a single Ir adatom on Al(111) under 3% of biaxial compression by transition-state theory on PBEsol (remark: not checked against measurements; the prefactor is assumed, and may be tenfold off) -> exchange rate per path with a surface atom at 25 °C 9700 s⁻¹, exchange rate per path with a surface atom at 100 °C 710000 s⁻¹, exchange rate per path with a surface atom at 250 °C 1e+08 s⁻¹, exchange rate per path with a surface atom at 400 °C 1.8e+09 s⁻¹
Co monomer on Cu(110) by transition-state theory on RPBE with r2SCAN+rVV10's prefactor (remark: the same calculation in r2SCAN+rVV10 missed its lab check on barriers; the adatom is metastable, as it's lower once it enters or rearranges the surface; the prefactor is assumed, and may be tenfold off) -> exchange rate per path with a surface atom at 25 °C 3.7e+07 s⁻¹, exchange rate per path with a surface atom at 100 °C 3.8e+08 s⁻¹, exchange rate per path with a surface atom at 250 °C 5.5e+09 s⁻¹, exchange rate per path with a surface atom at 400 °C 2.4e+10 s⁻¹
Co monomer on Mo(211) by transition-state theory on PBEsol with r2SCAN+rVV10's prefactor (remark: the same calculation in r2SCAN+rVV10 missed its lab check on barriers; functionals disagree on its spin; the prefactor is assumed, and may be tenfold off) -> exchange rate per path with a surface atom at 25 °C 5.5e-12 s⁻¹, exchange rate per path with a surface atom at 100 °C 3e-07 s⁻¹, exchange rate per path with a surface atom at 250 °C 0.078 s⁻¹, exchange rate per path with a surface atom at 400 °C 78 s⁻¹